{"formula": "Al2CoRu", "sg": "P4/mmm, #123", "xc": "PBE", "remark": "without LO-TO splitting", "ω_max(Γ) [1/cm]": 371}
{"formula": "TiBiRu2O6", "sg": "R3", "xc": "PET-OMat-S (machine-learned potential)", "remark": "without LO-TO splitting", "ω_max(Γ) [1/cm]": 571}